Calculated properties

Si-substituted GaAlAs2 (P-4m2, 6.25% of the As sublattice, dopant concentration 1.4×10²¹ cm⁻³), ordered-alloy model without spin-orbit coupling, periodic arrangement of neutral dopant atoms, undoped bulk r2SCAN cell dimensions / HSE06 on r²SCAN geometries (remark: not checked against measurements) / conduction valley offset ΔE_Γ from the band edge (undoped host): 0.049 eV / change in Γ-valley energy upon doping, measured from the conduction band edge: 0.048 eV / energy of the conduction-band valley at fractional position 0.94 along the Γ→M line relative to the conduction-band minimum, undoped host: 0.254 eV / doping-induced change in the energy of the conduction valley at 0.94 of the way along Γ→M relative to the CBM: -0.044 eV
Mg-doped GaAlAs2 (P-4m2, 6.25% of Ga sites substituted, 6.8×10²⁰ cm⁻³), ordered-alloy model without spin-orbit coupling, periodic arrangement of neutral dopant atoms, undoped bulk r2SCAN cell dimensions / r2SCAN meta-GGA (remark: not checked against measurements) / conduction valley offset ΔE_Γ from the band edge (undoped host): 0.074 eV / change in Γ-valley energy upon doping, measured from the conduction band edge: 0.043 eV / energy of the conduction-band valley at fractional position 0.94 along the Γ→M line relative to the conduction-band minimum, undoped host: 0.304 eV / doping-induced change in the energy of the conduction valley at 0.94 of the way along Γ→M relative to the CBM: -0.004 eV
Fd-3m germanium host with titanium impurities at 3.12% occupancy of the Ge site (1.4×10²¹ cm⁻³), periodic dopants in the neutral charge state, undoped r2SCAN lattice vectors, spin-orbit effects omitted, bottom of the conduction band taken at L / r2SCAN meta-GGA (remark: not checked against measurements) / conduction valley offset ΔE_Γ from the band edge (undoped host): -0.062 eV / change in Γ-valley energy upon doping, measured from the conduction band edge: 0.092 eV / undoped-host conduction valley offset from the CBM at 0.81 along Γ→X: 0.346 eV